MgMoO₄·H₂O (space group P1̄), n-type carriers | HSE06+SOC | (S²σ/τ)_max at T = 300 K 7.3 ×10¹⁰ W/(m K² s) | (S²σ/τ)_max at T = 600 K 9.4 ×10¹⁰ W/(m K² s) | (S²σ/τ)_max at T = 900 K 9.7 ×10¹⁰ W/(m K² s)
ScIn(BO₃)₂ (space group R3̄), evaluated at temperature T = 600 K | r²SCAN | median heat-carrier MFP 24 nm | median v_g (heat carriers) 3.7 km/s | median lifetime of heat-carrying phonons 5.1 ps
ScIn2CrS6 (space group R3) | r²SCAN and PBEsol+U (remark: signs depend on the cell's orientation) | piezoelectric polarisation per unit strain, e11 -0.06 C m⁻² | piezoelectric polarisation per unit strain, e14 0.13 C m⁻² | piezoelectric polarisation per unit strain, e15 0.21 C m⁻² | piezoelectric polarisation per unit strain, e22 0.17 C m⁻² | piezoelectric polarisation per unit strain, e31 0.09 C m⁻² | piezoelectric polarisation per unit strain, e33 -0.44 C m⁻²
C₂H₃CuN₄S (space group P2₁/c), free holes | HSE06+SOC (remark: The holes are so heavy that they may hop rather than move in bands, which the calculation assumes) | S (300 K, doping 1e+18 cm⁻³) 752 μV/K | S (300 K, doping 1e+19 cm⁻³) 554 μV/K | S (300 K, doping 1e+20 cm⁻³) 355 μV/K | S (300 K, doping 1e+21 cm⁻³) 157 μV/K
C12H6N2O4Pb (space group Pmn21) | r²SCAN (remark: signs depend on the cell's orientation) | second harmonic generation (SHG) coefficient d33 3.92 pm/V | second harmonic generation (SHG) coefficient d31 -2.35 pm/V | second harmonic generation (SHG) coefficient d32 -1.49 pm/V
Sr₂Pd₃O₈ (space group R3̄m) | r²SCAN | average on-site force constant of Sr 149 N/m | average on-site force constant of Pd 558 N/m | average on-site force constant of O 209 N/m
SrSc₂F₈ (space group C2/m) | r²SCAN | dω/dP of the highest-frequency phonon 4.5 cm-1/GPa | Gruneisen parameter of the highest phonon mode 0.99 | minimum mode Grüneisen parameter γ_min (ω ≥ 50 cm-1) 0.56 | incompressibility 110 GPa
CaSn5Se6 (space group C2/m), electrons | r²SCAN+SOC (remark: The undoped crystal's own electrons and holes change the coefficient by 10 μV/K or more up to 10¹⁹ per cm³ at 600 K and up to 10¹⁹ at 900 K, and the second set's often at heavier doping and lower temperature too. Those values hang on the gap, and on giving electrons and holes the same relaxation time. r2SCAN usually makes a gap too narrow. HSE06 gives these bands a gap of 0.35 eV) | (S²σ/τ)_max at T = 300 K 7.5 ×10¹⁰ W/(m K² s) | (S²σ/τ)_max at T = 600 K 25 ×10¹⁰ W/(m K² s) | (S²σ/τ)_max at T = 900 K 45 ×10¹⁰ W/(m K² s)
strontium orthogermanate (space group P2₁/c) | r²SCAN | dominant Raman mode frequency 780 cm^-1 | percentage share of the strongest Raman line in the spectrum's area 29 | absolute Raman efficiency of the dominant peak 72 ×10⁻⁹ per cm per sr | Raman scattering efficiency integrated over the whole spectrum 240 ×10⁻⁹ per cm per sr | average electronic contribution to the dielectric constant 3.22
La₂CoGeO₆ (space group P2₁/c) | HSE | electronic dielectric constant 4.43 | n 2.10 | n_max − n_min 0.027 | R (below E_g) 0.127 | electronic contribution to the polarizability 15.3 Å³ per formula unit
holmium aluminum garnet (Ho₃Al₅O₁₂) | r²SCAN | effective LO phonon energy ħω_LO 74 meV
vanadyl phosphate (space group P4/n) | r²SCAN+rVV10 and r²SCAN | electron Fröhlich coupling constant 4.09 | effective LO phonon energy ħω_LO 95 meV